Ca3FeSi2O8 (space group Pmc21) by r²SCAN+U => maximum local magnetic moment 3.48 μ_B, J$_{s}$ 0.00 T, energy change from FM to the most stable non-FM ordering -1 meV per magnetic atom
Nb4CrSi3 (space group I4/mcm), (112) surface, no spin by DFT-PBEsol => electron work function 4.02 eV